First-principles data

Cl (chlorine) in Cmce, #64 by rVV10 → calculated band gap Eg 2.0 eV
Cd3SeTe2 in P3m1, #156 by PBEsol → lowest Γ-point phonon frequency excluding acoustic modes (imaginary reported as negative) 25.76 1/cm, lattice thermal conductivity (κxx + κyy + κzz)/3 at 300 K 4.335 W/mK, lattice thermal conductivity perpendicular to the c axis at 300 K 4.263 W/mK, lattice contribution to the c-axis thermal conductivity at 300 K 4.478 W/mK, mean phonon thermal conductivity κph at 300 K, excluding phonon-isotope scattering 4.393 W/mK